Calculated properties

## α-cristobalite SiO₂(101) surface with 4.9 single silanol groups per nm², C atom (in C2H6OSSb; bonded to 3 H and C) of the adsorbed product of the step O-Sb(OEt)2* + H2S → O-Sb(OEt)(SH)* + EtOH (earlier: Sb(OEt)3 binds at O-H and loses OEt as EtOH), surface coverage 0.61 nm⁻²
HSE06 ΔSCF on r2SCAN+rVV10 geometries results
remark: its lab check passed, but had no case like this; the product may have lower forms; less sure, as electrons probably drifted into a level that the hole pulls down
core-level C 1s binding energy (from the vacuum level of the adsorbate-free surface, calibrated to one measured line): 290.30 eV

## aqueous reaction with reactants H₂O and Si(OH)₃(SiH₂F) and products SiH₃F and Si(OH)₄, pure water as a continuum only, non-dissociated solutes at 1 mol/L
r2SCAN-D4/SMD//B3LYP-D4 results
remark: checked against only a few measurements
Gibbs energy of reaction at 25 °C: -132.2 kJ/mol

## (001) face of fluorinated anatase TiO₂ with terminal F at 4.7 nm⁻² and a HF coverage of 6.2 nm⁻², surface unit cell of 1.28 nm²
r2SCAN+rVV10 results
remark: a rebuilt layer, which a real surface needn't reach
number of broken back bonds in the cell: 5

## α-Al2O3 [R-3c], Hf on Al's site next to interstitial H, charge -1, spin 1/2, about C1 symmetry, nucleus: Al with 6 O at 1.84 to 2.00 Å, 3.45 Å from the atom with the most spin
HSE06 results
remark: the isotropic part lacks core polarization
principal ²⁷Al hyperfine value (smallest in size): 12.6 MHz
principal ²⁷Al hyperfine value (middle in size): 13.0 MHz
principal ²⁷Al hyperfine value (largest in size): 14.9 MHz